According to HSE06 hybrid DFT, the (100) surface of BaCo2Ge2 [I4/mmm] (4.0 Å film) has an average DOS within approximately ±0.2 eV of the Fermi level of 0.305 states/eV per atom and a maximum local spin moment of 1.677 Bohr magnetons.